Computed values

TaTe4I in P-1, #2, P substituting for Te (P_Te) (site 3 of 4), 12.5% P by r2SCAN+D3(BJ) => lattice constant a 6.802 Å, unit cell dimension b 8.488 Å, lattice constant c 7.633 Å, average distance from the dopant site to its 4 nearest neighbors 2.694 Å, ΔV_atom/V_atom -2.749 %
IrAg2Zn8 in Immm, #71, Pt substituting for Ag (Pt_Ag), 1 in 8 by DFT (r2SCAN) => lattice constant a 4.197 Å, unit cell dimension b 6.775 Å, lattice constant c 11.46 Å, average distance from the dopant site to its 10 nearest neighbors 2.624 Å, ΔV_atom/V_atom -0.346 %
Zr3Pd2In in P4/mmm, #123, Ag substituting for In (Ag_In), 1 in 4 by DFT (r2SCAN) (remark: doubtful: the k-mesh, or the interpolation on it, may be too coarse) => lattice constant a 3.126 Å, lattice constant c 11.89 Å, average distance from the dopant site to its 12 nearest neighbors 3.116 Å
Ga16P2GeAs11Sb2 in P1, #1 by DFT (r2SCAN) => lattice constant a 7.993 Å, unit cell dimension b 8.073 Å, lattice constant c 13.41 Å
TiMo3Se2Te6 in P3m1, Sb substituting for Mo (site 2 of 3), 11.1% Sb by r2SCAN+rVV10 => lattice constant a 3.563 Å, lattice constant c 27.97 Å, average distance from the dopant site to its 6 nearest neighbors 3.023 Å, ΔV_atom/V_atom 2.771 %
Ta3WS6Se2 in Imm2, #44, Te substituting for Se (Te_Se), 1 in 4 by r2SCAN+D3(BJ) => lattice constant a 3.324 Å, unit cell dimension b 25.05 Å, lattice constant c 5.763 Å, average distance from the dopant site to its 3 nearest neighbors 2.772 Å, ΔV_atom/V_atom 2.317 %
CaZnSi in P63/mmc, #194, Li substituting for Zn (Li_Zn), 1 in 8 by DFT (r2SCAN) => lattice constant a 4.207 Å, lattice constant c 8.274 Å, average distance from the dopant site to its 3 nearest neighbors 2.449 Å, ΔV_atom/V_atom 0.423 %
Ti2InN MAX phase, Sn substituting for In (Sn_In), 1 in 8 by DFT (r2SCAN) => lattice constant a 3.068 Å, lattice constant c 14.02 Å, average distance from the dopant site to its 12 nearest neighbors 3.012 Å, ΔV_atom/V_atom -0.159 %
Mg3Sc2Au2Zn in P-4m2, Ga substituting for Zn, 1 in 4 by DFT (r2SCAN) => lattice constant a 4.701 Å, lattice constant c 6.733 Å, average distance from the dopant site to its 8 nearest neighbors 2.853 Å, ΔV_atom/V_atom 0.182 %
cinnabar-type cadmium(II) telluride in P3121, #152, Ca substituting for Cd (Ca_Cd), 3.7% Ca by DFT (r2SCAN) => lattice constant a 4.553 Å, lattice constant c 10.51 Å, average distance from the dopant site to its 4 nearest neighbors 3.116 Å, ΔV_atom/V_atom 0.246 %
RbYbO2 in R-3m, #166, N substituting for O (N_O), 1 in 14 by DFT (r2SCAN) => lattice constant a 3.428 Å, lattice constant c 19.46 Å, average distance from the dopant site to its 3 nearest neighbors 2.275 Å, ΔV_atom/V_atom 0.347 %
ScNi2Si in P63/mmc, #194 by DFT (r2SCAN) => lattice constant a 3.905 Å, lattice constant c 8.245 Å